First-principles data

Calculations on intermetallic Nb2Mo3 (space group No. 123) with DFT-PBEsol yield a B0 of 242 GPa.
With DFT-PBEsol, we obtain for BeZn2CdSeTe3 (space group Cm) a B0 of 51 GPa.